Compound & Symmetry & Theory & Bulk modulus K [GPa] \\
\hline
HfRhPdSn & F-43m, no. 216 & HISS & 187 \\
Mg2Zn3Se3S2 & Cm & GGA-PBEsol & 61 \\
Mg3ZnGa2Al3 & P-62m & SevenNet-0 (machine-learned potential) & 60 \\
half-Heusler HfIrSb & F-43m, no. 216 & PET-OMAD-S (machine-learned potential) & 163 \\
VS & P-6m2, no. 187 & PET-OMAD-S (machine-learned potential) & 174 \\
LaGaSe2 & R-3m, no. 166 & GGA-PBEsol & 40 \\
Al4Se3S3 & P1, no. 1 & GGA-PBEsol & 31 \\
Nb6MoRh & Cmmm, no. 65 & HSE06 & 211 \\
SnSiS2Se2 & C2, no. 5 & PET-OMAD-S (machine-learned potential) & 17 \\
Ba2Nb2O7 & C2/m & GGA-PBEsol & 53 \\
Ca2CdIBr5 & Cm, no. 8 & rVV10 & 18 \\
YHfAl & P4/nmm, no. 129 & GGA-PBEsol & 73 \\
AuIn3Sb2Te2 & P-4m2, no. 115 & GGA-PBEsol & 46 \\
WNi4Al3 & I4/mmm & GGA-PBEsol & 188 \\
Zn2Sb2O7 & C2/m & GGA-PBEsol & 75 \\
WTiSi2 & P4mm & GGA-PBEsol & 197 \\
Ag4I3Cl & Pm-3m, no. 221 & PET-OMAD-S (machine-learned potential) & 47 \\
SnZn3TeSe3 & Pm, no. 6 & PET-MAD-S 1.6 (machine-learned potential) & 41 \\
Mg2SiGeAs4 & I-4 & MACE-MPA-0 (machine-learned potential) & 61 \\
TiCoSi & P4/nmm & HSE06 & 192 \\
SrHfPd2 & P4/mmm, no. 123 & MACE-MPA-0 (machine-learned potential) & 66 \\
Mn2GaGe & I4mm, no. 107 & GGA-PBEsol & 166 \\
Cu4Sb & I4/m, no. 87 & r²SCAN & 122 \\
CuIr2 & P-3m1, no. 164 & PET-OMat-S (machine-learned potential) & 261 \\
Ta3Te & Pm-3n, no. 223 & GGA-PBEsol & 196 \\
RbKTl2Cl4 & P2/m & PET-MAD-S 1.6 (machine-learned potential) & 19 \\
MgCuP & P63mc, no. 186 & GGA-PBEsol & 97 \\
Sc2ZrGaO & P4/mmm, no. 123 & MACE-MPA-0 (machine-learned potential) & 111 \\
RuPt4 & I4/m, no. 87 & GGA-PBEsol & 301 \\
GaBN2 & Cm, no. 8 & r²SCAN & 261 \\
MgCd2HgSSe3 & Pm & GGA-PBEsol & 52 \\
Cu3NbSe3Te & R3m & PET-OMAD-S (machine-learned potential) & 38 \\